{"compound": "PbMg2I3Br3", "space_group": "Pm", "method": "TPSS", "remark": "doubtful: it includes the strain energy of another functional's geometry", "enthalpy of formation [eV/atom]": -1.20}
{"compound": "Pd", "system": "(111) slab, 17.9 Å film", "method": "LDA (VWN)", "near-Fermi-level density of states (DOS, window half-width ≈ 0.2 eV) [states/eV per atom]": 2.207}
{"compound": "NbWS2Te2", "space_group": "P-6m2", "system": "neutral tungsten antisite on the tellurium site (W_Te), 24-atom cell, from the pure elements", "method": "SevenNet-0 (machine-learned potential)", "remark": "doubtful: it includes the strain energy of another functional's geometry", "defect formation enthalpy ΔHf [eV]": 2.89}
{"compound": "Zr2Ti3N5", "space_group": "C2/m", "system": "(001) surface, 9.8 Å film", "method": "DFT-PBEsol", "surface energy [J m⁻²]": 2.15}
{"compound": "Sn3SiGe4", "space_group": "Amm2", "method": "DFT-PBE", "near-Fermi-level density of states (DOS, window half-width ≈ 0.4 eV) [states/eV per atom]": 0.403, "mixing energy relative to SnGe and SiGe in the Fmmm structure [meV/atom]": 28.47}
{"compound": "cuprite Cu2O", "system": "(111) slab, 7.3 Å film", "method": "hybrid DFT (HSE06)", "electron affinity (EA) [eV]": 3.73, "experiment": "Cu2O (cuprite, Pn-3m): electron affinity = 3.1 eV (300 K, approximate value)"}
{"compound": "TaW3S4Se4", "space_group": "P3m1", "method": "PBE+D3(BJ)", "near-Fermi-level density of states (DOS, window half-width ≈ 0.4 eV) [states/eV per atom]": 0.193}
{"compound": "HfZrTiN3", "space_group": "Imm2", "system": "neutral vacant hafnium site (Va_Hf), 30-atom cell", "method": "rev-vdW-DF2", "near-Fermi-level density of states (DOS, window half-width ≈ 0.4 eV) [states/eV per atom]": 0.277}
{"compound": "CuAl2-type Ta2Ni", "space_group": "I4/mcm", "method": "DFT-PBE", "near-Fermi-level density of states (DOS, window half-width ≈ 0.2 eV) [states/eV per atom]": 1.010}
{"compound": "BaSrNiWO6", "space_group": "F-43m", "system": "cesium-on-barium substitution (Cs_Ba), 1 in 4", "method": "DFT-PBEsol", "computed highest occupied to lowest unoccupied eigenvalue gap [eV]": 0.000}
{"compound": "Heusler TiCo2Mn", "space_group": "Fm-3m", "system": "(110) slab, 8.3 Å film", "method": "DFT-PBE", "remark": "doubtful", "mean NN distance [Å]": 2.462, "vertical distance between the film's topmost and bottommost nuclei [Å]": 6.334, "shortest nearest-neighbor distance [Å]": 2.391}
{"compound": "In2Al2AsSb3", "space_group": "Pmm2", "system": "titanium-on-indium substitution (Ti_In) (next to 2 As and 2 Sb), 1 in 8", "method": "DFT (r2SCAN)", "net spin magnetic moment per cell [μB]": 1, "maximum local spin moment [μB]": 0.877}
{"compound": "CuAl3", "space_group": "P-3m1", "system": "(10-10) slab, 4.8 Å film", "method": "WC", "remark": "doubtful: it includes the strain energy of another functional's geometry", "surface energy [J m⁻²]": 0.73}
{"compound": "Pt2Ga3", "space_group": "P-3m1", "system": "(0001) slab, 10.5 Å film", "method": "DFT-PBEsol", "surface energy [J m⁻²]": 1.23}
{"compound": "In5NAs4", "space_group": "R3m", "system": "(11-20) slab, 6.3 Å film", "method": "DFT-PBE", "mean NN distance [Å]": 2.508, "vertical distance between the film's topmost and bottommost nuclei [Å]": 4.946, "shortest nearest-neighbor distance [Å]": 2.104}
{"compound": "FeB-type TiSi", "space_group": "Pnma", "system": "(010) surface, 11.0 Å film", "method": "DFT-PBE", "computed band gap [eV]": 0.00, "experiment": "bulk TiSi (Pnma): band gap = 0 eV (metallic, no gap)"}
{"compound": "PtSTe", "space_group": "P3m1", "system": "sheet, 2 layers", "method": "DFT (LDA)", "remark": "doubtful", "work function [eV]": 4.30}
{"compound": "rhombohedral potassium rubidium gold antimonide KRb2Au3Sb2", "space_group": "R-3m, rhombohedral", "system": "neutral rubidium-on-potassium antisite, pure-element reservoirs, 32-atom supercell", "method": "PBE+D3(BJ)", "remark": "doubtful: it includes the strain energy of another functional's geometry", "defect formation enthalpy ΔHf [eV]": -0.19}
{"compound": "Cu2Sb-type Fe2As", "system": "(100) slab, 9.2 Å film", "method": "DFT (r2SCAN)", "near-Fermi-level density of states (DOS, window half-width ≈ 0.2 eV) [states/eV per atom]": 0.731, "degree of spin polarisation around EF [%]": -49.70, "maximum local spin moment [μB]": 2.946}
{"compound": "SiO2", "space_group": "P2_13", "system": "neutral vacant silicon site (Va_Si) (site 1 of 2), 24-atom cell", "method": "PBE+D3(BJ)", "computed largest gap near EF [eV]": 4.782, "computed highest occupied to lowest unoccupied eigenvalue gap [eV]": 0.000, "experiment": "undoped SiO2 (phase not stated): band gap = 9.0 eV (300 K)"}
{"compound": "InAlS3", "space_group": "P6_3/mmc", "system": "tin-on-indium substitution (Sn_In), 12.5% Sn", "method": "DFT-PBE", "remark": "doubtful", "net spin magnetic moment per cell [μB]": 0.475, "maximum local spin moment [μB]": 0.082}
{"compound": "Li2CdPb", "space_group": "Fm-3m", "system": "indium-on-cadmium substitution (In_Cd), 1 in 8", "method": "DFT-PBEsol", "remark": "doubtful", "near-Fermi-level density of states (DOS, window half-width ≈ 0.4 eV) [states/eV per atom]": 0.273}
{"compound": "MgAl2", "space_group": "Cmmm", "system": "neutral vacant aluminum site (Va_Al) (site 3 of 3), 36-atom cell", "method": "DFT-PBE", "near-Fermi-level density of states (DOS, window half-width ≈ 0.4 eV) [states/eV per atom]": 0.426}
{"compound": "calcite-type ZnCO3", "method": "HSE06@PBE", "computed band gap [eV]": 5.84}
{"compound": "InI", "space_group": "Cmcm", "system": "(001) slab, 14.1 Å film", "method": "DFT-PBEsol", "computed direct gap Eg,dir [eV]": 1.473}
{"compound": "Sn2SiGeO8", "space_group": "Immm", "method": "DFT (r2SCAN)", "enthalpy of formation [eV/atom]": -2.05}
{"compound": "NbC", "space_group": "F-43m", "system": "(110) surface, 3.4 Å film", "method": "SevenNet-l3i5 (machine-learned potential)", "surface energy [J m⁻²]": 1.85, "experiment": "NbC (Fm-3m): mean surface energy = 2.35 J/m²"}
{"compound": "ScHfCo2", "space_group": "Fm-3m", "system": "(110) slab, 8.9 Å film", "method": "DFT-PBE", "computed band gap [eV]": 0.00}
{"compound": "L12 CuAu3", "system": "(111) slab, 9.2 Å film", "method": "PBE+D3", "remark": "doubtful: it includes the strain energy of another functional's geometry", "surface energy [J m⁻²]": 1.62}
{"compound": "4H-Ag", "space_group": "P6_3/mmc", "system": "(0001) slab, 16.9 Å film", "method": "DFT-PBEsol", "remark": "doubtful: it includes the strain energy of another functional's geometry", "surface energy [J m⁻²]": 0.97, "experiment": "Ag (Fm-3m): mean surface energy = 1.14 J/m² (crystal-vapor)"}
{"compound": "GeSn3O8", "space_group": "Immm", "system": "P substituting for O (site 3 of 3), 1 in 16", "method": "r2SCAN+rVV10", "remark": "doubtful: it includes the strain energy of another functional's geometry", "substitution energy [eV]": 6.62}
{"compound": "NbN", "system": "(10-10) film, about 8 Å thick", "method": "DFT-PBE", "near-Fermi-level density of states (DOS, window half-width ≈ 0.2 eV) [states/eV per atom]": 0.470}